Calculations on the (110) surface plane of Ti2MoAu (space group P4/mmm, #123) (9.1 Å film) with r2SCAN+SOC yield a surface energy per unit area of 2.04 J m-2.
With HSE, we obtain for a neutral calcium monovacancy (14-fold site) in Ca2Ir2GeSi (space group P4mm, #99) (24-atom cell, from the pure elements) (remark: doubtful: it includes the strain energy of another functional's geometry) a formation energy of 2.02 eV.